Simulation summary

Ga$_{4}$Al$_{3}$As$_{7}$ in Imm2, No. 44, Si atom occupying an As lattice site (site 4 of 7), sublattice concentration 1/14; MACE-MPA-0 (machine-learned potential); substitution energy E$_{sub}$ 1.08 eV
Cd$_{3}$HgS$_{3}$Se in Cm, No. 8, Cu atom occupying a Hg lattice site, sublattice concentration 1/4; optPBE-vdW (remark: doubtful); net magnetic moment of the simulation cell (spin only) 0.493 μB; max. atomic spin moment m$_{s}$ 0.156 μB
CsLiTlBi in R3m, No. 160; PET-MAD-S 1.6 (machine-learned potential); formation energy -0.45 eV atom⁻¹
Sc$_{2}$ZrCoCu$_{2}$Al$_{3}$ in Amm2, No. 38; DFT-LDA; near-Fermi-level density of states (DOS, window half-width ≈ 0.2 eV) 0.990 states/eV per atom